With TASK, we obtain for S1 Se2 Te2 Zn5 (R3m) a mean electron mass of 0.20 m_e.

Calculations on infinite-layer CaCuO<sub>2</sub> (-2% uniaxial strain along [100]) with SevenNet-0 (machine-learned potential) yield a volume of 11.9 Å³/atom.

With evGW0@r2SCAN, we obtain for Mg1 Se4 Te1 Zn4 (Imm2) a calculated smallest direct gap of 2.564 eV.

Calculations on BaMgAg2Al (I-4m2) with DFT-r2SCAN yield a phonon-limited resistivity at 300 K of 23.5 μΩ cm.

Calculations on Ga2 Ge1 Rh2 (P-3m1) with MACE-MPA-0 (machine-learned potential) yield an elastic constant C44 of 49.63 GPa, a Poisson's ratio (Hill average) of 0.349, a longitudinal speed of sound in a polycrystal of 4.875 km/s, a transverse speed of sound in a polycrystal of 2.348 km/s and an elastic Debye temperature of 311.4 K.

With vdW-DF-cx, we obtain for Ca2 O3 V1 (Immm) (remark: doubtful: it includes the strain energy of another functional's geometry) an energy of formation of -2.79 eV/atom.

Calculations on Ag1 Cd1 La1 Sb2 (P3m1) (+3% shear strain between [11-20] and [1-100]) with DFT-r2SCAN yield an energy relative to the unstrained cell of 2.551 meV/atom and a shear stress of 0.944 GPa.

Calculations on O6 Pb1 Ru1 Sc2 (R3) (+2% biaxial strain in the (0001) plane) with DFT-r2SCAN (remark: without LO-TO splitting) yield a top optical phonon of 614 cm-1.